BaIr2B2 (I4/mmm), neutral barium monovacancy, 25-site supercell, all Δμ = 0 relative to the elemental phases
functional: TM
remark: doubtful: it includes the strain energy of another functional's geometry
ΔE_f: 3.46 eV

Pt5PdAg2 (C2/m), neutral Pd vacancy, 32-atom cell, from the pure elements
functional: PBEsol
ΔE_f: 0.93 eV

FeAs2O (Pmc21), neutral copper interstitial, 32-site supercell, all Δμ = 0 relative to the elemental phases
functional: r2SCAN+rVV10
ΔE_f: 1.17 eV

CsNa2CuO2 (I4/mmm), neutral cesium monovacancy, 30-site supercell, all Δμ = 0 relative to the elemental phases
functional: HSE06
remark: doubtful: it includes the strain energy of another functional's geometry
ΔE_f: 1.88 eV

ZrNbNO3 (P21), neutral oxygen monovacancy (next to 2 Nb and 1 Zr), 24-site supercell, all Δμ = 0 relative to the elemental phases
functional: r2SCAN+D3(BJ)
remark: doubtful: it includes the strain energy of another functional's geometry
ΔE_f: 5.91 eV

Nb14ZnSn (P4/mmm), neutral Nb vacancy (site 1 of 5), 32-atom cell, from the pure elements
functional: r2SCAN
ΔE_f: 1.98 eV

GaAl5P6 (P-4m2), neutral Ga-on-Al antisite (site 3 of 3), 48-atom cell, from the pure elements
functional: TPSS
remark: doubtful: it includes the strain energy of another functional's geometry
ΔE_f: 0.47 eV

NbCu2 (P63/mmc), neutral copper monovacancy (site 2 of 2), supercell of 36 atoms, under copper-rich conditions
functional: PBEsol
ΔE_f: 1.82 eV

HfZrGe2 (R-3m), neutral hafnium monovacancy, 52-site supercell, all Δμ = 0 relative to the elemental phases
functional: optB88-vdW
remark: doubtful: it includes the strain energy of another functional's geometry
ΔE_f: 3.68 eV

GaAl3N2As2 (Pm), neutral gallium monovacancy, 32-site supercell, all Δμ = 0 relative to the elemental phases
functional: HSE06
remark: doubtful: it includes the strain energy of another functional's geometry
ΔE_f: 3.35 eV

Ga3Al2B3P8 (P222), neutral P vacancy (next to 1 B), 32-atom cell, from the pure elements
functional: MACE-MPA-0 (machine-learned potential)
ΔE_f: 1.82 eV

PdNi5Se8 (I-4m2), neutral antisite selenium on the nickel sublattice (6-fold site), 28-site supercell, all Δμ = 0 relative to the elemental phases
functional: r2SCAN
ΔE_f: 2.53 eV

Ag4BiSb (F-43m), neutral N interstitial, 24-atom cell, from the pure elements
functional: r2SCAN
ΔE_f: 1.98 eV

HfTaSe2Te2 (P-1), neutral antisite selenium on the tellurium sublattice (next to 1 Hf and 2 Ta), 24-site supercell, all Δμ = 0 relative to the elemental phases
functional: optPBE-vdW
remark: doubtful: it includes the strain energy of another functional's geometry
ΔE_f: -0.79 eV

Ti3CoPd2 (P4/mmm), neutral palladium monovacancy, 24-site supercell, all Δμ = 0 relative to the elemental phases
functional: PBEsol
ΔE_f: 2.73 eV

MgVRuCo (F-43m), neutral magnesium monovacancy, 32-site supercell, all Δμ = 0 relative to the elemental phases
functional: r2SCAN
ΔE_f: 2.29 eV

YBiO2I2 (P4mm), neutral antisite iodine on the bismuth sublattice, 24-site supercell, all Δμ = 0 relative to the elemental phases
functional: r2SCAN
remark: doubtful: it includes the strain energy of another functional's geometry
ΔE_f: 4.07 eV

HfZrTa2Se8, neutral selenium monovacancy (next to 2 Hf and 1 Ta) in a sheet, 36-site supercell, all Δμ = 0 relative to the elemental phases
functional: HSE06
remark: doubtful: it includes the strain energy of another functional's geometry
ΔE_f: 2.25 eV

CaMg14Zr (P4/mmm), neutral antisite zirconium on the magnesium sublattice (site 1 of 5), 32-site supercell, all Δμ = 0 relative to the elemental phases
functional: MACE-MPA-0 (machine-learned potential)
ΔE_f: 0.15 eV

Ti4GaC2 (Cmcm), neutral Ga-on-C antisite, 42-atom cell, from the pure elements
functional: r2SCAN
ΔE_f: 3.95 eV

La3ScO6 (R-3), neutral scandium monovacancy (site 1 of 2), 40-site supercell, all Δμ = 0 relative to the elemental phases
functional: r2SCAN+D3(BJ)-ATM
ΔE_f: 14.56 eV

Si4CGe3 (Pmm2), neutral silicon monovacancy (next to 4 Ge), 32-site supercell, all Δμ = 0 relative to the elemental phases
functional: PET-MAD-S 1.6 (machine-learned potential)
ΔE_f: 2.23 eV

Pd3NiSe6 (R3), neutral Pd vacancy (site 1 of 3), 30-atom cell, from the pure elements
functional: PBEsol
ΔE_f: 1.22 eV

ScCu4P2 (P42/mnm), neutral antisite scandium on the copper sublattice, 28-site supercell, all Δμ = 0 relative to the elemental phases
functional: r2SCAN+D3(BJ)-ATM
remark: doubtful: it includes the strain energy of another functional's geometry
ΔE_f: -0.29 eV

Cd5S4Se (Cm), neutral antisite selenium on the sulfur sublattice (site 2 of 4), 30-site supercell, all Δμ = 0 relative to the elemental phases
functional: r2SCAN
ΔE_f: 0.12 eV

TaRu2Rh (P4/mmm), neutral antisite tantalum on the ruthenium sublattice, 32-site supercell, all Δμ = 0 relative to the elemental phases
functional: HSE06
remark: doubtful: it includes the strain energy of another functional's geometry
ΔE_f: -0.50 eV

SrPtIn4 (P21/m), neutral oxygen interstitial, 24-site supercell, all Δμ = 0 relative to the elemental phases
functional: HSE06
remark: doubtful: it includes the strain energy of another functional's geometry
ΔE_f: -2.32 eV

Mo2IrRh (Pmm2), neutral rhodium monovacancy, 32-site supercell, all Δμ = 0 relative to the elemental phases
functional: r2SCAN+SOC
ΔE_f: 3.23 eV

CdZn2S2Se (R3m), neutral Zn vacancy (next to 4 S), 24-atom cell, from the pure elements
functional: PET-MAD-S 1.6 (machine-learned potential)
ΔE_f: 4.02 eV

SrAg3Al2 (Cmcm), neutral silver monovacancy (8-fold site), 24-site supercell, all Δμ = 0 relative to the elemental phases
functional: r2SCAN+SOC
remark: doubtful: it includes the strain energy of another functional's geometry
ΔE_f: 0.98 eV

TiTa2VSi8 (C2), neutral silicon monovacancy (next to 2 Si, 4 Ta and 2 Ti), 36-site supercell, all Δμ = 0 relative to the elemental phases
functional: PET-OMat-S (machine-learned potential)
ΔE_f: 0.12 eV

Sr3Ag8In3 (C2/m), neutral silver monovacancy (6-fold site), 28-site supercell, all Δμ = 0 relative to the elemental phases
functional: r2SCAN
ΔE_f: 0.45 eV